Simulation summary

WV₄ in I4/m, no. 87 by PBEsol → density of electronic states g(E) within roughly 0.2 eV on either side of the Fermi level 1.360 states/eV per atom, Hill-averaged shear modulus G_H 55.33 GPa, polycrystalline Young's modulus (Hill) 153.1 GPa, C11 306.8 GPa, C12 192.5 GPa, C13 157.0 GPa